First-principles data

compound; symmetry; case; method; average DOS within approximately ±0.4 eV of the Fermi level [states/eV per atom]
Ga3NPAs; Cm, No. 8; Sb incorporated on the As sublattice (site 1 of 2), 1-in-6 replacement; mBEEF; 0.031
PdIn; Pm-3m; Ru substituting for In, 1 in 16; MVS; 0.413
Ta3Mo5; P4/mmm, No. 123; neutral Ta-on-Mo antisite (next to 8 Mo), cell size N_atoms = 32; PBEsol; 0.590
TaSi2; P3_212, No. 153; Sr incorporated on the Ta sublattice, 1-in-9 replacement; PBEsol; 0.281